According to rev-vdW-DF2//r2SCAN+rVV10, the ligand transfer F* + TiCl4 → Cl* + TiFCl3, which hands Cl to a top Hf atom (originally bonded to 6 F; already with 1 Cl in place of as many F) on (100)-oriented HfF4 surface (surface unit cell of 1.52 nm²) (remark: not checked against measurements) has an energy of the most strongly bound state found (relative to the separated reactants) of -0.48 eV and a reaction energy (from the most strongly bound state found to the separated products) of 0.76 eV.
At the rev-vdW-DF2//r2SCAN+rVV10 level, the ligand transfer F* + Zn(CH3)2 → CH3* + ZnF(CH3), which hands CH3 to a top Al atom (originally bonded to 4 F and 2 O) on AlOF (amorphous) (surface unit cell of 1.39 nm²) (remark: not checked against measurements; one site of one small amorphous model; the starting site has a lower form) shows an energy of the most strongly bound state found (relative to the separated reactants) of -0.62 eV and a reaction energy (from the most strongly bound state found to the separated products) of 1.78 eV.
According to r2SCAN+rVV10, the ligand transfer F* + SiHCl(CH3)2 → Cl* + SiHF(CH3)2, which hands Cl to a top Ga atom (originally bonded to 5 F) on GaF3(01-12) at its fivefold site (2.01 nm² cell) (remark: not checked against measurements) has an energy of the most strongly bound state found (relative to the separated reactants) of -2.05 eV.
According to HSE06-D3(BJ)//r2SCAN+rVV10, the ligand transfer F* + SiHCl(CH3)2 → Cl* + SiHF(CH3)2, which hands Cl to a top In atom (originally bonded to 6 F) on InF3(01-12) (1.17 nm² cell) (remark: not checked against measurements) has an energy of the most strongly bound state found (relative to the separated reactants) of -1.26 eV and a reaction energy (from the most strongly bound state found to the separated products) of 0.52 eV.
At the RPBE//r2SCAN+rVV10 level, the ligand transfer F* + Al(CH3)3 → CH3* + AlF(CH3)2, which hands CH3 to a top Ga atom (originally bonded to 3 F and 2 O) on F-terminated β-Ga2O3(010) (11.6 F/nm²) (surface unit cell of 1.37 nm²) (remark: not checked against measurements; the surface is metastable, as it has a lower form) shows an energy of the most strongly bound state found (relative to the separated reactants) of -2.06 eV and a reaction energy (from the most strongly bound state found to the separated products) of 0.57 eV.
At the r2SCAN+rVV10 level, the ligand transfer F* + TaCl5 → Cl* + TaFCl4, which hands Cl to a top Zn atom (originally bonded to 4 F and 1 O) on F-terminated wurtzite ZnO(10-10) with 11.9 F/nm² (surface unit cell of 1.34 nm²) (remark: not checked against measurements; the surface is metastable, as it has a lower form) shows an energy of the most strongly bound state found (relative to the separated reactants) of -2.62 eV and a reaction energy (from the most strongly bound state found to the separated products) of 1.78 eV.
At the RPBE//r2SCAN+rVV10 level, the ligand transfer F* + Al(CH3)3 → CH3* + AlF(CH3)2, which hands CH3 to a top Al atom (originally bonded to 2 O and 2 F) on fluorinated α-Al2O3(0001), with 10.2 F per nm² (1.37 nm² cell) (remark: not checked against measurements; the starting site has a lower form) shows an energy of the most strongly bound state found (relative to the separated reactants) of -1.42 eV and a reaction energy (from the most strongly bound state found to the separated products) of 1.03 eV.
At the ωB97M-V//r2SCAN+rVV10 level, the ligand transfer F* + SiCl2(CH3)2 → Cl* + SiFCl(CH3)2, which hands Cl to a top Sc atom (originally bonded to 6 F) on ScF3(100) at its sixfold site (1.62 nm² cell) (remark: not checked against measurements) shows an energy of the most strongly bound state found (relative to the separated reactants) of -1.59 eV.